Relaxed structures from a DFT study of interstitial H near the interface of HfO2 on GaN(0001)

They can include metastable forms and reference structures, such as a clean host or a free molecule. Learned potentials proposed many of the starting structures, and made any amorphous part.

A periodic cell (Ga150H9Hf72N150O146, charge +1), relaxed in HSE06:
527
Lattice="11.037 11.47 0 -11.92 11.47 0 0.3635 -0.1144 23.3649" pbc="T T T"
N -2.561 2.618 0.043
N 0.628 1.595 0.115
N -6.59 6.392 0.126
N 4.897 6.413 0.137
N -1.211 7.925 0.059
N -10.476 10.258 0.099
N 1.001 10.278 0.114
N -5.195 11.899 0.086
N 6.269 11.901 0.084
N -2.971 14.086 0.086
N -6.136 14.868 0.096
N 5.327 14.857 0.088
N 2.124 15.458 0.123
N 1.393 18.502 0.142
N -1.667 19.358 0.081
N 2.622 3.979 0.165
N -3.487 5.635 0.21
N 1.905 7.111 0.15
N -4.472 8.639 0.202
N 7.01 8.652 0.206
N -7.309 9.35 0.208
N 4.181 9.374 0.23
N 0.128 13.078 0.191
N -0.941 16.204 0.151
N -2.143 10.951 0.324
N 9.341 10.954 0.318
N -8.255 12.464 0.321
N -3.908 17.118 0.268
N 3.227 12.465 0.38
N -0.443 4.766 0.53
Ga -0.758 2.824 0.686
Ga -1.713 6.215 0.73
Ga 0.577 8.455 0.698
Ga -2.656 9.11 0.712
Ga -8.676 10.606 0.747
Ga 3.924 16.047 0.734
Ga 0.112 19.906 0.694
Ga -3.093 20.564 0.718
Ga 4.405 4.594 0.752
Ga 1.411 5.354 0.757
Ga -5.634 10.084 0.84
Ga 2.805 10.614 0.775
Ga -3.434 12.333 0.794
Ga 8.028 12.322 0.779
Ga -1.188 14.395 0.826
Ga -4.371 15.273 0.788
Ga 7.089 15.266 0.787
Ga 0.818 16.74 0.808
Ga -2.084 17.594 0.818
Ga -4.855 6.87 0.948
Ga 3.592 7.653 0.926
Ga 5.848 10.089 0.853
Ga -6.527 13.112 0.858
Ga 4.948 13.107 0.882
Ga -9.645 13.69 0.918
Ga 1.804 13.682 0.908
Ga -5.278 18.348 0.948
Ga 3.107 19.085 0.892
Ga -11.793 11.392 0.964
Ga -0.331 11.405 0.993
Ga -0.434 4.774 2.572
N -0.82 2.919 2.721
N 4.45 4.588 2.747
N -1.755 6.155 2.727
N 0.515 8.399 2.711
N -2.591 9.148 2.717
N -8.743 10.68 2.743
N 8.021 12.236 2.745
N 4.003 16.052 2.727
N 0.073 19.871 2.699
N -3.033 20.617 2.718
N -3.897 3.824 2.754
N 1.391 5.341 2.768
N -4.815 6.861 2.847
N -5.649 9.983 2.791
N 5.83 9.983 2.806
N 2.732 10.675 2.769
N -3.45 12.243 2.755
N -6.543 13.02 2.793
N 4.94 13.019 2.812
N -9.65 13.735 2.844
N 1.828 13.736 2.841
N -1.242 14.482 2.793
N -4.342 15.295 2.759
N 0.916 16.796 2.767
N -2.141 17.582 2.774
N 3.135 19.1 2.816
N 3.583 7.634 2.851
N -11.844 11.426 2.862
N -0.371 11.424 2.887
N -5.25 18.338 2.852
Ga -2.578 2.533 3.408
Ga 2.696 4.071 3.421
Ga -3.46 5.597 3.435
Ga 4.897 6.348 3.448
Ga 1.796 7.117 3.423
Ga -1.249 7.905 3.383
Ga -4.342 8.674 3.405
Ga 7.138 8.675 3.415
Ga -7.419 9.427 3.395
Ga 4.062 9.431 3.421
Ga -10.491 10.146 3.411
Ga 0.984 10.147 3.431
Ga -2.167 10.922 3.411
Ga 9.316 10.922 3.399
Ga 6.271 11.747 3.433
Ga -5.208 11.752 3.422
Ga -8.305 12.454 3.411
Ga 3.168 12.457 3.414
Ga -3.016 14.016 3.413
Ga -6.119 14.812 3.399
Ga 5.356 14.812 3.399
Ga 2.253 15.537 3.408
Ga -0.837 16.282 3.411
Ga -3.897 17.069 3.431
Ga 4.444 17.814 3.428
Ga 1.354 18.583 3.396
Ga -1.693 19.374 3.377
Ga 0.508 1.751 3.466
Ga 0.063 13.227 3.468
H -0.314 4.842 4.609
N -1.702 19.361 5.349
N 0.5 1.767 5.405
N -2.569 2.533 5.374
N 2.711 4.071 5.382
N -3.458 5.598 5.385
N 4.917 6.36 5.393
N 1.82 7.118 5.388
N -1.258 7.889 5.358
N -4.341 8.651 5.362
N 7.136 8.654 5.372
N -7.429 9.409 5.353
N 4.053 9.415 5.377
N 0.957 10.161 5.386
N -2.15 10.931 5.365
N 9.33 10.933 5.358
N -5.215 11.713 5.365
N 6.266 11.715 5.375
N -8.315 12.465 5.36
N 3.164 12.464 5.364
N 0.058 13.235 5.406
N -3.018 14.003 5.375
N -6.109 14.782 5.354
N 5.371 14.786 5.352
N 2.267 15.539 5.365
N -0.828 16.292 5.375
N -3.905 17.069 5.382
N 4.471 17.828 5.372
N 1.373 18.586 5.359
N 0.516 21.633 5.367
N -0.37 4.828 5.616
Ga 2.282 2.272 5.992
Ga 4.489 4.575 6.001
Ga -4.803 6.877 6.005
Ga 6.686 6.877 6.016
Ga 3.594 7.641 6.015
Ga 0.498 8.388 6.032
Ga -2.586 9.16 6.021
Ga 8.896 9.155 6.02
Ga -5.667 9.924 5.991
Ga 5.816 9.926 6.009
Ga -8.753 10.676 5.989
Ga 2.725 10.681 6.005
Ga -0.381 11.441 5.998
Ga 11.099 11.433 5.993
Ga -3.455 12.214 6.01
Ga 8.024 12.207 6.014
Ga -6.542 12.985 5.97
Ga 4.934 12.986 5.972
Ga 1.836 13.743 5.982
Ga -1.259 14.517 6.033
Ga -4.34 15.28 5.998
Ga 7.138 15.278 6
Ga 4.036 16.047 5.989
Ga 0.935 16.806 6.004
Ga -2.138 17.581 6.009
Ga 3.14 19.103 5.99
Ga 0.054 19.855 6.008
Ga -0.826 2.995 6.088
Ga 1.446 5.356 6.085
Ga -1.731 6.15 6.065
N 2.28 2.27 7.936
N 4.492 4.572 7.944
N -5.674 9.91 7.94
N -8.761 10.674 7.935
N 11.095 11.453 7.946
N -6.533 12.966 7.909
N 4.944 12.965 7.911
N 1.838 13.74 7.926
N 7.148 15.269 7.95
N 4.048 16.042 7.93
N -0.809 3.039 8.042
N 1.397 5.338 8.029
N -1.707 6.11 8.01
N -4.802 6.874 7.964
N 6.677 6.877 7.977
N 3.583 7.63 7.978
N 0.488 8.382 7.99
N -2.585 9.157 7.979
N 8.891 9.158 7.98
N 5.806 9.912 7.958
N 2.719 10.677 7.951
N -0.383 11.454 7.951
N -3.451 12.196 7.962
N 8.027 12.195 7.968
N -1.25 14.518 8.005
N -4.334 15.271 7.95
N 0.937 16.803 7.971
N -2.146 17.574 7.972
N 3.137 19.096 7.951
N 0.043 19.852 7.966
Ga -8.296 12.465 8.529
Ga 3.177 12.473 8.535
Ga -6.11 14.745 8.538
Ga 5.365 14.745 8.529
Ga 2.285 15.519 8.538
Ga 0.538 1.74 8.608
Ga 2.741 4.042 8.572
Ga -3.485 5.594 8.595
Ga 4.909 6.356 8.608
Ga 1.827 7.133 8.637
Ga -4.352 8.662 8.628
Ga 7.127 8.662 8.643
Ga -7.433 9.406 8.582
Ga 4.048 9.413 8.605
Ga 0.942 10.186 8.568
Ga -2.124 10.931 8.635
Ga 9.353 10.927 8.639
Ga -5.225 11.683 8.574
Ga 6.25 11.686 8.588
Ga 0.09 13.222 8.592
Ga -3.029 13.976 8.581
Ga 8.443 13.97 8.599
Ga -0.829 16.318 8.633
Ga -3.917 17.067 8.587
Ga 4.462 17.826 8.586
Ga 1.376 18.591 8.595
Ga -1.725 19.352 8.64
Ga 0.499 21.648 8.553
Ga -0.38 4.849 8.66
Ga -1.282 7.893 8.663
N 2.767 4.026 10.503
N -3.505 5.581 10.538
N -7.449 9.407 10.537
N 0.934 10.196 10.501
N -5.215 11.661 10.517
N 6.256 11.667 10.534
N -8.272 12.465 10.45
N 3.196 12.479 10.458
N -6.108 14.721 10.465
N 5.371 14.723 10.452
N 2.318 15.505 10.473
N -3.944 17.054 10.537
N 0.491 21.658 10.487
N 0.566 1.753 10.577
N 4.878 6.35 10.575
N 1.799 7.118 10.614
N -1.291 7.883 10.616
N -4.363 8.67 10.58
N 7.112 8.671 10.599
N 4.031 9.416 10.562
N -2.1 10.933 10.599
N 9.375 10.932 10.603
N 0.12 13.234 10.567
N 8.445 13.946 10.565
N -3.031 13.951 10.553
N -0.822 16.324 10.644
N 4.435 17.823 10.551
N 1.353 18.583 10.577
N -1.735 19.347 10.598
N -0.371 4.852 10.664
Ga 2.376 2.249 11.12
Ga -0.807 3.021 11.068
Ga 4.527 4.522 11.139
Ga -4.816 6.889 11.139
Ga 0.468 8.452 11.131
Ga -8.774 10.705 11.062
Ga 2.705 10.72 11.082
Ga -6.517 12.95 11.141
Ga 4.95 12.961 11.15
Ga 1.924 13.738 11.12
Ga -1.251 14.497 11.067
Ga 7.1 15.249 11.054
Ga -4.374 15.253 11.054
Ga 4.08 15.996 11.104
Ga 1.02 16.746 11.117
Ga 0.025 19.91 11.109
Ga 1.475 5.275 11.151
Ga 6.666 6.887 11.16
Ga 3.57 7.656 11.206
Ga -0.342 11.449 11.25
Ga 11.137 11.433 11.247
Ga -3.478 12.136 11.158
Ga 7.996 12.13 11.175
Ga 3.118 19.119 11.178
Ga -1.78 6.118 11.293
Ga -2.605 9.16 11.34
Ga 8.878 9.153 11.341
Ga -5.709 9.932 11.252
Ga 5.771 9.938 11.284
Ga -2.222 17.589 11.296
O -8.986 10.998 12.847
O -0.89 2.773 12.916
H 8.864 9.247 12.896
H -2.641 9.26 12.895
O 2.49 11.035 12.862
O -6.524 12.711 12.942
O 4.909 12.753 12.948
O -1.333 14.262 12.919
O -4.416 15.144 12.923
O 7.058 15.13 12.92
O 4.347 15.69 12.93
O 1.596 16.728 12.933
O 2.082 5.273 12.959
O -5.084 6.881 12.979
O 6.4 6.867 13.004
O 0.636 8.631 13
O -9.406 13.794 13.004
O 2.045 13.87 13.017
O -7.125 15.686 12.967
O 0.184 20.081 12.985
O -2.237 6.238 13.058
O 3.4 7.864 13.091
O -5.84 9.908 13.112
O 5.652 9.916 13.147
O -11.585 11.519 13.122
O -0.117 11.552 13.123
O -3.612 12.076 13.082
O 7.855 12.066 13.103
O -2.666 17.712 13.07
O 2.937 19.32 13.064
Hf 0.692 1.908 13.946
Hf 1.541 7.05 13.899
Hf -3.112 13.933 13.891
Hf 8.367 13.929 13.895
Hf 1.077 18.497 13.884
Hf 0.243 13.397 13.978
Hf -5.057 5.085 14.076
Hf -7.985 12.262 14.116
Hf -5.487 16.549 14.112
Hf -6.354 8.017 14.167
Hf 5.142 8.026 14.203
Hf 3.476 12.294 14.156
Hf -10.254 10.174 14.322
Hf 1.223 10.204 14.336
Hf 2.882 15.799 14.314
Hf 3.353 4.353 14.37
O 4.703 6.028 14.641
Hf -4.607 11.061 14.592
Hf 6.892 11.068 14.644
O 4.247 17.489 14.602
O -0.046 5.988 14.668
O -0.498 17.45 14.686
O -2.508 4.091 15.031
Hf -2.062 6.191 14.99
O -4.685 8.997 14.972
O 6.829 8.992 14.992
O -2.97 15.564 15.046
Hf -2.508 17.66 15.007
O 1.464 3.419 15.104
O -8.4 10.44 15.142
O 1.435 12.282 15.15
O 3.085 10.453 15.158
O -10.044 12.285 15.171
O 1.019 14.874 15.202
O -1.003 1.82 15.352
O 2.407 5.928 15.438
O -1.48 13.305 15.357
O -7.915 13.952 15.404
O 3.521 14.002 15.436
O 1.958 17.36 15.412
O 1.43 8.294 15.48
O -6.346 11.818 15.535
O 5.132 11.866 15.534
O -4.198 13.179 15.503
O 7.327 13.183 15.534
O 1 19.743 15.464
O -4.061 6.297 15.557
O -4.503 17.74 15.588
O -0.162 10.173 15.794
O -5.952 15.55 15.813
O 5.575 15.551 15.765
O -0.571 21.642 15.81
O -2.957 10.722 15.864
O 8.569 10.728 15.883
O -7.202 8.352 16.099
O 4.272 8.367 16.126
O -1.798 7.938 16.219
O -2.231 19.415 16.221
Hf 0.685 4.915 16.285
Hf 0.233 16.415 16.327
Hf -3.661 8.836 16.651
Hf 7.848 8.862 16.676
Hf -1.229 11.645 16.671
Hf 10.294 11.666 16.682
Hf -5.89 13.659 16.694
Hf 5.555 13.691 16.701
O -1.539 5.276 16.819
Hf -7.288 10.345 16.834
Hf 4.199 10.388 16.839
O -1.959 16.741 16.849
Hf -2.149 3.117 16.885
Hf -9.365 13.586 16.909
Hf -2.567 14.611 16.892
Hf 2.973 7.1 17.041
Hf 2.072 13.668 17.011
Hf 2.52 18.572 16.992
O -5.251 10.136 17.148
O 6.245 10.186 17.118
O 2.454 4.209 17.221
Hf -0.001 8.576 17.153
Hf -0.443 20.053 17.165
O 4.175 17.298 17.302
Hf -4.835 5.457 17.399
O 4.587 5.841 17.367
O 1.95 15.796 17.366
Hf -5.302 16.92 17.444
O 0.729 6.55 17.474
O 0.38 12.699 17.541
O 0.301 18.073 17.48
O 0.877 1.268 17.623
O -0.168 3.631 17.593
O -4.398 14.909 17.573
O 7.069 14.921 17.582
O -0.583 15.105 17.645
O -8.387 11.901 17.69
O 3.089 11.971 17.687
O -4.605 7.495 17.894
O 6.898 7.5 17.905
O 2.043 8.855 17.888
O 1.635 20.362 17.852
O -2.129 12.914 18.029
O 9.359 12.905 18.024
O 3.958 14.286 18.081
O -0.843 10.196 18.177
O -7.627 14.165 18.165
O -1.275 21.675 18.192
O -5.781 12.381 18.35
O 5.639 12.385 18.352
O -3.27 9.54 18.662
O 8.199 9.588 18.666
Hf 3.714 4.609 18.82
Hf -1.143 5.625 18.78
O -3.097 5.808 18.79
O 4.425 9.822 18.82
Hf 3.346 16.177 18.795
O -3.552 17.243 18.833
O -7.056 9.883 18.863
Hf -1.586 17.066 18.861
O 2.962 6.594 19.14
O -0.976 7.627 19.092
O 2.621 18.181 19.066
O -1.492 19.093 19.104
Hf 0.045 2.35 19.217
Hf -5.07 10.547 19.156
Hf 6.369 10.568 19.155
Hf -0.407 13.732 19.198
O -6.137 16.211 19.238
O 5.39 16.306 19.238
O 1.692 14.191 19.354
O 1.887 3.285 19.487
O -1.498 3.73 19.588
Hf -7.561 12.47 19.623
Hf 3.837 12.604 19.614
Hf -3.599 7.576 19.721
Hf -8.606 8.897 19.703
Hf 2.835 8.977 19.731
O -1.875 15.179 19.667
Hf -4.022 19.06 19.719
Hf -1.814 10.452 19.94
Hf 9.649 10.517 19.935
O -0.049 0.609 20.297
O 2.34 10.778 20.314
O -0.526 12.031 20.317
O -5.044 8.898 20.434
O 6.458 8.929 20.441
O -9.053 10.693 20.401
O -3.535 11.612 20.417
O 7.894 11.65 20.423
O 5.239 11.512 20.727
O -6.385 13.904 20.739
O 5.033 13.959 20.707
O 1.388 7.942 20.845
O -6.152 11.474 20.755
O 0.91 16.584 20.771
O 0.914 19.372 20.841
O 3.818 4.688 20.972
O -2.412 8.703 20.961
O 3.445 16.173 20.96
O -2.869 20.234 20.972
O -1.482 5.898 21.053
O -7.475 7.9 21.123
O 4.023 8.018 21.111
O -9.068 13.014 21.127
Hf -5.798 15.82 21.142
Hf 5.623 15.873 21.144
O -1.874 17.378 21.068
O -4.616 6.439 21.182
O -0.302 9.849 21.227
O 7.406 14.843 21.218
O -5.078 17.919 21.154
O -0.746 21.356 21.202
Hf -0.593 7.801 21.252
O -0.269 14.318 21.298
O -4.008 14.869 21.274
Hf -1.085 19.311 21.271
O 0.023 2.908 21.368
O 1.204 5.254 21.377
Hf 2.698 6.469 21.415
O 2.485 12.948 21.369
Hf 2.178 17.908 21.438
Hf 2.009 3.398 21.543
Hf -4.796 12.785 21.492
Hf 6.597 12.787 21.485
Hf 1.669 14.807 21.458
Hf -1.678 3.935 21.579
Hf -10.458 11.416 21.577
Hf 0.989 11.426 21.62
Hf -1.941 15.4 21.688
Hf -5.709 8.023 22.073
Hf 5.786 8.038 22.064
H -3.311 5.777 22.601
H -3.663 17.233 22.643
H -1.677 10.846 22.68
H 9.802 10.832 22.673
H -7.929 12.469 22.673
H 3.527 12.457 22.729
